Computed values

Formula & System & Method & Remark & Average length of the stretching bonds [Å] \\
\hline
Si(001)-2×1 with adsorbed H on all spectator sites & band of the symmetric Sn-H stretch of SnH3 bonded to Ge (one mode per cell) at the reacting site after the step SnH4(g) → SnH3* + H* (at the two atoms of one dimer (bare Ge and bare Ge)), 2.4 nm² cell & rev-vdW-DF2 & the product may have lower forms & 1.726 \\
diamond(111) with one C–H bond at each surface C atom & band of the C-H stretch of CH bonded to three C (4 modes per cell) at the reacting site after the step C-H* + MoO2Cl2 → C-MoO2Cl* + HCl, 0.9 nm² cell & rev-vdW-DF2 & the product may have lower forms & 1.108 \\